First-principles data

At the r²SCAN+rVV10 level, Cr₂AlC (0001) [P6₃/mmc] on LiGa (111) [Fd-3m] shows a work of interfacial separation of 2.78 J/m², a d_min (film–substrate) of 2.55 Å and a contact potential difference Φ(film) − Φ(substrate) of 1.56 eV.